Simulation summary

DFT (r2SCAN) run on Rh-Pd-Pt-Cu compound RhPdPtCu in P4mm, #99 finished: mean atoms-in-molecules (AIM) basin volume for Rh = 14.0 Å3, mean atoms-in-molecules (AIM) basin volume for Pd = 15.0 Å3, mean atoms-in-molecules (AIM) basin volume for Pt = 16.3 Å3, mean atoms-in-molecules (AIM) basin volume for Cu = 10.6 Å3
DFT (r2SCAN) run on Rb₂Cd(SeO₃)₂ in R3̄m, #166 finished: mean atoms-in-molecules (AIM) basin volume for Rb = 24.0 Å3, mean atoms-in-molecules (AIM) basin volume for Cd = 14.6 Å3, mean atoms-in-molecules (AIM) basin volume for Se = 15.2 Å3, mean atoms-in-molecules (AIM) basin volume for O = 15.9 Å3
r²SCAN+rVV10 run on cesium magnesium bromide Cs₆MgBr₈ in Fm3̄m, #225 finished: mean atoms-in-molecules (AIM) basin volume for Cs = 39.7 Å3, mean atoms-in-molecules (AIM) basin volume for Mg = 6.3 Å3, mean atoms-in-molecules (AIM) basin volume for Br = 44.6 Å3
DFT (r2SCAN) run on Cs(NH₃)NH₂ in Pnma, #62 finished: mean atoms-in-molecules (AIM) basin volume for Cs = 35.7 Å3, mean atoms-in-molecules (AIM) basin volume for N = 19.3 Å3, mean atoms-in-molecules (AIM) basin volume for H = 4.5 Å3
DFT (r2SCAN) run on La-Ir-In compound La₂IrIn₈ in P4/mmm, #123 finished: mean atoms-in-molecules (AIM) basin volume for La = 23.3 Å3, mean atoms-in-molecules (AIM) basin volume for Ir = 25.3 Å3, mean atoms-in-molecules (AIM) basin volume for In = 25.7 Å3
DFT (r2SCAN) run on yttrium nickel palladium germanide YNiPdGe₂ in I4̄m2, #119 finished: mean atoms-in-molecules (AIM) basin volume for Y = 15.7 Å3, mean atoms-in-molecules (AIM) basin volume for Ni = 14.4 Å3, mean atoms-in-molecules (AIM) basin volume for Pd = 19.0 Å3, mean atoms-in-molecules (AIM) basin volume for Ge = 18.3 Å3
DFT (r2SCAN) run on La5IrSn2 in Pbam finished: mean atoms-in-molecules (AIM) basin volume for La = 26.8 Å3, mean atoms-in-molecules (AIM) basin volume for Ir = 37.2 Å3, mean atoms-in-molecules (AIM) basin volume for Sn = 43.6 Å3
r²SCAN+rVV10 run on C₂₄H₁₆Cu₄N₃₀ in P1̄, #2 finished: mean atoms-in-molecules (AIM) basin volume for Cu = 10.6 Å3, mean atoms-in-molecules (AIM) basin volume for C = 9.8 Å3, mean atoms-in-molecules (AIM) basin volume for N = 13.6 Å3, mean atoms-in-molecules (AIM) basin volume for H = 6.0 Å3
DFT (r2SCAN) run on LaCu in Pm-3m finished: mean atoms-in-molecules (AIM) basin volume for La = 24.1 Å3, mean atoms-in-molecules (AIM) basin volume for Cu = 24.5 Å3
DFT (r2SCAN) run on lanthanum copper silicide LaCu₄Si₂ in Cmmm, #65 finished: mean atoms-in-molecules (AIM) basin volume for La = 20.5 Å3, mean atoms-in-molecules (AIM) basin volume for Cu = 13.5 Å3, mean atoms-in-molecules (AIM) basin volume for Si = 17.0 Å3
DFT (r2SCAN) run on Pa-Sc-Ru compound PaSc₃Ru₃ in R3m, #160 finished: mean atoms-in-molecules (AIM) basin volume for Pa = 23.4 Å3, mean atoms-in-molecules (AIM) basin volume for Sc = 11.6 Å3, mean atoms-in-molecules (AIM) basin volume for Ru = 25.1 Å3
r²SCAN+rVV10 run on C₂₂H₃₂N₂O₅ in P1, #1 finished: mean atoms-in-molecules (AIM) basin volume for C = 8.7 Å3, mean atoms-in-molecules (AIM) basin volume for H = 6.7 Å3, mean atoms-in-molecules (AIM) basin volume for O = 15.8 Å3, mean atoms-in-molecules (AIM) basin volume for N = 13.3 Å3